DFT results

[GGA-PBEsol] NiAs-type AlP (P63/mmc), (11-20) facet, thickness t = 7.2 Å: surface energy γ = 0.84 J m⁻²